Experimentally, In2O3 (Ia-3) has an ionisation energy of 8.15 eV.
Task: estimate the TPSS result for a (0001) slab of corundum-type In2O3 in R-3c, No. 167 (4.9 Å film).
Answer: ionization energy 5.44 eV

Q: What does PW91 give for a (100) slab of BiSbSe3 in Pnma, No. 62 (5.8 Å film)?
A: The ionization energy is 5.45 eV.

Q: What does DFT-PBE give for a (001) surface slab of SiO2 (about 9 Å thick, with S for the outermost O)?
A: The ionization energy is 7.08 eV.

Task: estimate the DFT-r2SCAN result for a (010) slab of In2Ga3P5 in Cm, No. 8 (8.0 Å film).
Answer: ionization energy 5.55 eV

Task: estimate the DFT-PBE result for a (11-20) slab of Ga2NP in P3m1, No. 156 (5.3 Å film).
Answer: ionization energy 5.41 eV

Q: What does DFT-PBE give for a (010) slab of monoclinic NaOH (5.1 Å film)?
A: The ionization energy is 4.07 eV.

Task: estimate the DFT-PBEsol result for a (11-20) slab of GaBNSb in P3m1, No. 156 (3.4 Å film).
Answer: ionization energy 4.76 eV

Q: What does SCAN give for a (001) slab of scheelite-type NaO4I in I41/a, No. 88 (14.7 Å film)?
A: The ionization energy is 8.70 eV.